## B1 Cu1 Se2 (space group C2/m)
r²SCAN results
lowest plasmon excitation energy: 18.84 eV